Calculated properties

compound  theory  remark  desorption rate constant at 200 °C, log10(k/s⁻¹)  desorption rate constant at 300 °C, log10(k/s⁻¹)  desorption rate constant at 400 °C, log10(k/s⁻¹)
CH3NCHC(CH2)OH adsorbed on Ni-terminated δ-Ni2Si(100) (axes b < a < c)  detailed balance with unit sticking on r²SCAN+rVV10//rev-vdW-DF2  the same calculation in rev-vdW-DF2 missed its lab check on binding energies  -6.6  -2.3  0.7